Compound, Symmetry, System, experiment, Method, Theoretical smallest direct gap [eV]
CaBaTi2O6, P4/mmm, on the lattice of CaPbTi2O6, -, revPBE, 2.034
Ga4Te3Se, P3m1, +0.75% biaxial strain in the (0001) plane, -, HSE06@PBE, 0.496
α-GaN, -, under 6 GPa, GaN (P63mc) at ambient pressure: band gap = 3.39 eV (300 K), PBE, 1.931
zincblende LiBr, -, -, "LiBr (rock salt, Fm-3m): band gap = 7.6 eV (mostly low-temperature values)", revPBE, 5.301
HfLi2O3, "C2/m, no. 12", -, -, HSE06@PBE, 6.524
Ti2HfPb3O9, "P-3m1, no. 164", (10-10)-plane biaxial strain: -2%, -, optB86b-vdW, 2.141
SnTiSr2O6, "I4/m, no. 87", +3% [110] uniaxial strain, -, vdW-DF-C09, 2.767
HfPtSi, F-43m, -, -, GW (G0W0@PBE), 2.436
CaH2O2, -, two-dimensional (2D) nanosheet, -, HSE06, 5.059
Sc2Ge2Te5, "P-3m1, no. 164", (0001)-plane biaxial strain: -2%, -, rVV10, 0.882
ZnCs3Cl5, "I4/mcm, no. 140", +1% [100] uniaxial strain, -, HSE06@PBE, 5.851
Bi2Te3, -, "two-dimensional (2D) nanosheet, biaxially strained in plane by +1%", -, PBEsol, 1.195
KAs4O6I, "P6/mmm, no. 191", (0001)-plane biaxial strain: +1%, -, PBE, 2.608
InAlO3, P63/mmc, "+1% uniaxial strain along [0001], other dimensions held", -, PBEsol0, 4.888
IrTaO4, "P21/c, no. 14", under 15 GPa, -, HSE06@PBE, 2.050
ordered Mg0.5Zn0.5Se, "R3m, no. 160", -, -, HSE06@PBE, 2.639